Computed values

2×1-reconstructed Si(001) with rebonded SB steps, otherwise Cl-terminated, reaction H* + H* → H2(g) (recombinative desorption) at two neighbouring rebonded atoms at a step's foot (Si-H and Ge-H), 4.73 nm² slab cell
functional: rev-vdW-DF2//r2SCAN+rVV10
remark: r2SCAN+rVV10 missed its lab check on barriers
energy barrier: 1.69 eV
reverse barrier height with respect to the products in their adsorbed state: -0.09 eV
overall activation energy, largest rise from any state to a later one, with desorption included: 1.89 eV

SiO2(101) surface (α-cristobalite) bearing 4.9 OH/nm² as single silanols, reaction O-H* + ReF6 → O-ReF5* + HF (first ligand exchange), 1.63 nm² slab cell
functional: r2SCAN+rVV10
remark: this method missed its lab check on barriers
transition-state energy relative to the adsorbed state: 0.58 eV
transition-state energy relative to the separated reactants: 0.20 eV
reverse barrier height with respect to the products in their adsorbed state: 0.53 eV
overall activation energy, largest rise from any state to a later one, with desorption included: 0.58 eV